First-principles data

Within r2SCAN+rVV10, the rhombohedral Tb(01-15) surface [R-3m] is found to have a surface formation energy of 1.18 J/m2.
The (107) surface of BaSc2O2 [I4/mmm] was studied in r2SCAN+rVV10, where its surface formation energy equals 0.85 J/m2.